ordered Ga<sub>0.875</sub>Al<sub>0.125</sub>As (F-43m) was studied in HSE06, where its calculated band gap equals 1.41 eV.